DFT results

revTPSS run on CrW3C2N2 (space group P-6m2) finished: D(E) averaged from about 0.2 eV below to about 0.2 eV above E_F = 0.363 states/eV per atom
DFT (r2SCAN) run on BaAl2SnO6 (space group P4/mmm), at 8 GPa finished: D(E) averaged from about 0.2 eV below to about 0.2 eV above E_F = 0.096 states/eV per atom
HISS+SOC run on tetragonal HfVSb (space group I4/mmm) finished: D(E) averaged from about 0.2 eV below to about 0.2 eV above E_F = 0.164 states/eV per atom
hybrid DFT (HSE06) run on orthorhombic Cu₄Zn₃ (space group Immm), at 2.5 GPa finished: D(E) averaged from about 0.2 eV below to about 0.2 eV above E_F = 0.230 states/eV per atom
HSEsol run on rhombohedral BaPtGe₂ (space group R3̄m) finished: D(E) averaged from about 0.2 eV below to about 0.2 eV above E_F = 0.282 states/eV per atom, average electron speed at the Fermi level = 7.926 10⁵ m/s
hybrid DFT (HSE06) run on orthorhombic HfIrAg (space group Cmcm), at the lattice parameters of HfIrCu finished: D(E) averaged from about 0.2 eV below to about 0.2 eV above E_F = 0.320 states/eV per atom
DFT-PBEsol run on tetragonal NbMoAl₆ (space group P4/mmm), -1.5% uniaxial strain parallel to [001] finished: D(E) averaged from about 0.2 eV below to about 0.2 eV above E_F = 0.509 states/eV per atom, total energy per atom referenced to zero strain = 2.678 meV/atom, uniaxial stress σ (positive in tension) = -3.656 GPa
DFT-PBEsol run on rhombohedral Ti₂Ni₅ (space group R3̄m) finished: D(E) averaged from about 0.2 eV below to about 0.2 eV above E_F = 1.457 states/eV per atom, degree of spin polarisation around E_F = -52.55 %, highest spin moment of any atom = 0.673 μB
DFT-PBEsol run on Y2Hf3N4 (space group P-3m1), on the lattice of Sc2Hf3N4 (remark: doubtful) finished: D(E) averaged from about 0.2 eV below to about 0.2 eV above E_F = 0.341 states/eV per atom
SCAN run on SnTe2 (space group P63mc) finished: D(E) averaged from about 0.2 eV below to about 0.2 eV above E_F = 0.394 states/eV per atom
r2SCAN+rVV10+SOC run on trigonal Sr₂In₆Pb (space group P3̄m1) finished: D(E) averaged from about 0.2 eV below to about 0.2 eV above E_F = 0.436 states/eV per atom
DFT-PBEsol run on monoclinic FeCo₂Ge₄ (space group C2/m), (001) biaxial strain, ε = +0.8% finished: D(E) averaged from about 0.2 eV below to about 0.2 eV above E_F = 0.561 states/eV per atom, degree of spin polarisation around E_F = -25.39 %, highest spin moment of any atom = 0.353 μB, total energy per atom referenced to zero strain = 1.336 meV/atom, average of the two in-plane principal stresses (tension taken as positive) = 1.821 GPa
PBEsol+SOC run on orthorhombic NiCu₃O₆ (space group Cmmm) finished: D(E) averaged from about 0.2 eV below to about 0.2 eV above E_F = 0.770 states/eV per atom, highest spin moment of any atom = 0.582 μB, largest magnitude of the atomic orbital moment μ_L = 0.080 μB
optB88-vdW run on monoclinic Co₂Ni₂AgAl₅ (space group P2/m), at 6 GPa finished: D(E) averaged from about 0.2 eV below to about 0.2 eV above E_F = 0.481 states/eV per atom
DFT (LDA) run on tetragonal CoPt₂Ni₅ (space group I4/mmm), +1.5% uniaxial strain parallel to [001] finished: D(E) averaged from about 0.2 eV below to about 0.2 eV above E_F = 1.454 states/eV per atom, degree of spin polarisation around E_F = -63.59 %, highest spin moment of any atom = 1.812 μB
DFT (r2SCAN) run on tetragonal Zr₅Ru₄Co (space group P4/mmm), at 9 GPa (remark: doubtful) finished: D(E) averaged from about 0.2 eV below to about 0.2 eV above E_F = 0.395 states/eV per atom
mBEEF run on cubic TiFe₄Zn (space group F4̄3m), (110) biaxial strain, ε = +1.6% (remark: doubtful) finished: D(E) averaged from about 0.2 eV below to about 0.2 eV above E_F = 0.671 states/eV per atom, degree of spin polarisation around E_F = -31.45 %, highest spin moment of any atom = 2.072 μB
DFT-PBEsol run on rhombohedral Sn₂SiGe₂ (space group R3m) finished: D(E) averaged from about 0.2 eV below to about 0.2 eV above E_F = 0.123 states/eV per atom
r2SCAN+D3(BJ) run on 2H-TaS₂, (0001) biaxial strain, ε = +1% finished: D(E) averaged from about 0.2 eV below to about 0.2 eV above E_F = 0.788 states/eV per atom, total energy per atom referenced to zero strain = 3.433 meV/atom, average of the two in-plane principal stresses (tension taken as positive) = 2.693 GPa
DFT (r2SCAN) run on ZrV2C (space group Cmcm), +1.2% biaxial strain in the (010) plane finished: D(E) averaged from about 0.2 eV below to about 0.2 eV above E_F = 0.700 states/eV per atom, total energy per atom referenced to zero strain = 4.745 meV/atom, average of the two in-plane principal stresses (tension taken as positive) = 4.879 GPa
DFT (r2SCAN) run on trigonal Sc₂AuAl₃ (space group P3m1) finished: D(E) averaged from about 0.2 eV below to about 0.2 eV above E_F = 0.463 states/eV per atom
DFT-PBEsol run on tetragonal Fr₂CuCl₅ (space group P4/mmm) finished: D(E) averaged from about 0.2 eV below to about 0.2 eV above E_F = 0.510 states/eV per atom, degree of spin polarisation around E_F = 42.99 %
DFT (LDA) run on CoReAs2 (space group P63/mmc) finished: D(E) averaged from about 0.2 eV below to about 0.2 eV above E_F = 0.659 states/eV per atom
DFT (r2SCAN) run on monoclinic MnTiVO₄ (space group Cm) (remark: doubtful: the average over energy may be far from the value at the Fermi level itself, and can even change the other way) finished: D(E) averaged from about 0.2 eV below to about 0.2 eV above E_F = 0.179 states/eV per atom